First-principles data

At the PBEsol level, the neutral Se vacancy (next to 5 Pb and 1 Sn) in Pb3SnSe4 (I4/mmm) (supercell size: 32 atoms, reference: pure elements) (remark: doubtful: it includes the strain energy of another functional's geometry) shows a formation enthalpy of 2.43 eV. At the rVV10 level, the neutral Ti vacancy (site 2 of 2) in Ti6CuAl (P-6m2) (supercell size: 24 atoms, reference: pure elements) (remark: doubtful: it includes the strain energy of another functional's geometry) shows a formation enthalpy of 1.80 eV. At the MACE-MPA-0 (machine-learned potential) level, a neutral Ru vacancy in Nb2RuPd5 (Pbam) (32-atom cell, from the pure elements) shows a formation enthalpy of 2.26 eV. At the HSE06 level, a neutral Ga-on-Ag antisite in AgZnGaSe3 (Cm) (supercell size: 36 atoms, reference: pure elements) (remark: doubtful: it includes the strain energy of another functional's geometry) shows a formation enthalpy of 1.07 eV. According to r2SCAN, a neutral Hf interstitial in Y2HfPt3Si4 (P-4m2) (30-atom cell, from the pure elements) has a formation enthalpy of 3.26 eV. According to r2SCAN+D3(BJ), a neutral Te-on-Se antisite (site 1 of 2) in PtSeTe (P-3m1) (supercell size: 36 atoms, reference: pure elements) has a formation enthalpy of 0.06 eV. At the MACE-MPA-0 (machine-learned potential) level, a neutral Al vacancy in Ta2PdAl3 (P63/mmc) (36-atom cell, from the pure elements) shows a formation enthalpy of 1.75 eV. At the optB88-vdW level, a neutral native Si interstitial in ordered Ge1.5Si1.5N4 (P-6) (supercell size: 28 atoms, reference: pure elements) (remark: doubtful: it includes the strain energy of another functional's geometry) shows a formation enthalpy of 2.48 eV. At the HSE06+D3(BJ) level, the neutral Se vacancy in TaMoS3Se (R3m) (supercell size: 24 atoms, reference: pure elements) (remark: doubtful: it includes the strain energy of another functional's geometry) shows a formation enthalpy of 3.78 eV. At the r2SCAN level, the neutral Sc vacancy (site 2 of 2) in LiSc2TaO6 (R3) (supercell size: 70 atoms, reference: pure elements) shows a formation enthalpy of 14.38 eV. According to mBEEF, the neutral Pt vacancy (site 3 of 3) in Sr2Pt4AlSi3 (P-4m2) (supercell size: 30 atoms, reference: pure elements) (remark: doubtful: it includes the strain energy of another functional's geometry) has a formation enthalpy of 2.97 eV. According to r2SCAN, a neutral He interstitial in Zr4PN2 (Cmcm) (28-atom cell, from the pure elements) has a formation enthalpy of 2.86 eV.